{"formula": "cubic Li3PbGaTe4", "sg": "No. 215", "xc": "GGA-PBEsol", "remark": "doubtful", "electron effective mass m* [m_e]": 0.26}